Computed values

Compound & Symmetry & Case & measured & Theory & Remark & Formation energy [eV per atom] \\
\hline
tetragonal Ti6CN2 & P42/mnm & - & - & r2SCAN+D3(BJ)-ATM & - & -1.28 \\
orthorhombic NbCo5 & Cmmm & - & - & HSE06 & doubtful: it includes the strain energy of another functional's geometry & 0.00 \\
monoclinic Zr2TaTe6 & C2/m & - & - & LDA & doubtful: it includes the strain energy of another functional's geometry & -0.66 \\
monoclinic TaSn2Se6 & C2/m & 2D sheet, layer number N = 1 & - & rVV10 & - & -0.32 \\
cubic LiTaIrAl & F-43m & - & - & HSE06 & doubtful: it includes the strain energy of another functional's geometry & -0.83 \\
Fe2Co5Ni2Si & P4/mmm & - & - & GGA-PBEsol & - & -0.10 \\
tetragonal ordered Sn0.125Ge0.125Si0.75 & P-42m & - & - & WC & doubtful: it includes the strain energy of another functional's geometry & 0.07 \\
monoclinic IrSnS4 & P2/m & - & - & optB88-vdW & doubtful: it includes the strain energy of another functional's geometry & -0.53 \\
monoclinic BaAgVTe3 & P21/m & - & - & r²SCAN & - & -0.93 \\
orthorhombic WReSe4 & Pmmn & - & - & PET-OMat-S (machine-learned potential) & doubtful: it includes the strain energy of another functional's geometry & -0.34 \\
InSbS & C2/m & - & - & PET-OMat-S+D3(BJ) (machine-learned potential) & - & -0.35 \\
In3Te & R-3m & - & - & PET-MAD-S 1.6 (machine-learned potential) & - & -0.17 \\
ScPb2BiO6 & P21/c & - & - & MACE-MPA-0 (machine-learned potential) & - & -1.77 \\
monoclinic Cs2PbSbH & P21/m & - & - & PBEsol+D3(BJ) & doubtful: it includes the strain energy of another functional's geometry & -0.38 \\
monoclinic Cu3Co2Pt4 & C2/m & - & - & r²SCAN & - & -0.13 \\
triclinic ordered OsSbTe0.75S0.25 & P1 & - & - & r²SCAN & doubtful: two programs disagree under PBEsol & -0.16 \\
tetragonal MgCu2SnSe4 & P-42m & - & - & vdW-DF-C09 & - & -0.43 \\
tetragonal Ru4Pt2CoNiAl8 & I4/mmm & - & - & PET-OMat-S (machine-learned potential) & - & -0.78 \\
monoclinic TaSnPtS6 & Cm & - & - & rVV10 & - & -0.65 \\
Ru2PtNiAl4 & P4/mmm & - & - & PET-OMat-S (machine-learned potential) & - & -0.79 \\
HfTa5Mn6 & Cmmm & - & - & PET-OMat-S (machine-learned potential) & - & -0.28 \\
hexagonal Hf6GaP2 & P-62m & - & - & HSE06 & doubtful: it includes the strain energy of another functional's geometry & -0.83 \\
Co3Ni2Si10 & I4/mmm & - & - & SevenNet-0 (machine-learned potential) & - & -0.45 \\
CaY2Te3 & P-3m1 & - & - & GGA-PBEsol & - & -1.48 \\
CdBeHg2Te4 & I-42m & - & - & HSE06 & - & -0.39 \\
rhombohedral ZrSHCl & R3m & 2D sheet, layer number N = 1 & - & r2SCAN+D3(BJ) & - & -1.54 \\
tetragonal TiNb & P4/mmm & - & - & vdW-DF-cx & doubtful: it includes the strain energy of another functional's geometry & 0.07 \\
NiAl3 & Pnma & - & formation enthalpy = -36 kcal/mol, or -0.39 eV/atom (orthorhombic, 298 K) & GGA-PBEsol & - & -0.42 \\
orthorhombic Cs2P3 & Fmmm & - & - & r²SCAN & - & -0.61 \\
orthorhombic CrIr5 & Cmmm & - & - & MACE-MPA-0 (machine-learned potential) & - & -0.13 \\
Li2IrI2Br4 & C2/m & - & - & MACE-MPA-0 (machine-learned potential) & doubtful: it includes the strain energy of another functional's geometry & -0.88 \\
tetragonal HfCo4As2 & P42/mnm & - & - & PET-OMat-S (machine-learned potential) & - & -0.39 \\